[DFT-LDA] trigonal PdCuSn2 (P-3m1) (remark: doubtful: it includes the strain energy of another functional's geometry): formation enthalpy = -0.26 eV per atom
[r2SCAN meta-GGA] rhombohedral ZnCS3 (R-3c): formation enthalpy = -0.08 eV per atom
[r2SCAN meta-GGA] hexagonal Au2PdSn (P-6m2): formation enthalpy = -0.01 eV per atom
[AM05] Ti2RuC (P63/mmc) (remark: doubtful: it includes the strain energy of another functional's geometry): formation enthalpy = -0.60 eV per atom
[DFT (PBEsol)] rhombohedral ordered Mg0.5Zn0.5O (R-3m): formation enthalpy = -2.11 eV per atom
[r2SCAN+D3(BJ)] cubic ordered Rb0.75Na0.25Br (Pm-3m) (remark: doubtful: it includes the strain energy of another functional's geometry): formation enthalpy = -2.05 eV per atom
[PET-OMat-S (machine-learned potential)] YScGa2N4 (P4mm): formation enthalpy = -0.88 eV per atom
[DFT (PBE)] trigonal InAuAgSn (P3m1): formation enthalpy = -0.12 eV per atom
[DFT (PBEsol)] NbRuGe2 (I-4m2): formation enthalpy = -0.14 eV per atom
[r2SCAN meta-GGA] orthorhombic TaW3 (Cmmm): formation enthalpy = -0.06 eV per atom
[AM05] trigonal Rb2PtSi2 (P-3m1): formation enthalpy = 0.03 eV per atom
[PET-MAD-S 1.6 (machine-learned potential)] trigonal BeZnS2 (P3m1): formation enthalpy = -1.09 eV per atom